Simulation summary

| Formula | Symmetry | System | Functional | Remark | Result |
|---|---|---|---|---|---|
| diamond cubic Si | Fd-3m | Sn on Si's site next to interstitial N, charge 0, spin 1/2, about Cs symmetry, nucleus: Si with 1 N at 1.76 Å, 3 Si at 2.32 to 2.65 Å and 1 Sn at 2.63 Å, 2.65 Å from the atom with the most spin | DD-PBE0 on HSE06 geometries | sensitive to the k-mesh | net spin on the atom (in its Voronoi cell) 0.038 electrons |
| monoclinic hafnium oxide | P2$_{1}$/c | oxygen-site vacancy adjacent to hafnium-site titanium, charge 0, spin 1, on the O site with 3 Hf at a mean 2.08 Å, about C1 symmetry, nucleus: Hf with 6 O at 2.03 to 2.16 Å, 4.08 Å from the atom with the most spin | PBEsol on HSE06 geometries | - | net spin on the atom (in its Voronoi cell) 0.138 electrons |
| 4H-silicon carbide | - | silicon-site vacancy adjacent to carbon-site oxygen, 4H polytype, charge -1, spin 1/2, on the hexagonal site of C and the quasi-cubic site of Si, about C1 symmetry, nucleus: Si with 4 C at 1.83 to 1.90 Å, 1.83 Å from the atom with the most spin | DD-PBE0 on HSE06 geometries | - | net spin on the atom (in its Voronoi cell) 0.010 electrons |
| β-silicon nitride | - | nitrogen-site oxygen adjacent to silicon-site germanium, charge 0, spin 1/2, on the N site with 3 Si at a mean 1.73 Å, about Cs symmetry, nucleus: Si with 4 N at 1.71 to 1.76 Å, 2.78 Å from the atom with the most spin, mean of 2 alike | HSE06 | this charge is never the stable one | net spin on the atom (in its Voronoi cell) 0.002 electrons; net d spin on the atom (in its PAW sphere) 0.001 electrons |
| alpha-quartz SiO2 | P3221 | Ag on Si's site, charge -2, spin 1/2, about C2 symmetry, nucleus: Ag with 4 O at 1.98 to 2.19 Å, part of the defect and with the most spin | r²SCAN on HSE06 geometries | - | net spin on the atom (in its Voronoi cell) 0.535 electrons |